Ti₈Ru₅Ir (P1); DFT (PBEsol); excess enthalpy over a mechanical mixture of R3̄ Ti₄Ir₃ and R3̄ Ti₄Ru₃: -21.53 meV/atom
Ti₄Ru₂Ir (P1̄); DFT-LDA (remark: doubtful: it includes the strain energy of another functional's geometry); excess enthalpy over a mechanical mixture of R3̄ Ti₄Ir₃ and R3̄ Ti₄Ru₃: -36.26 meV/atom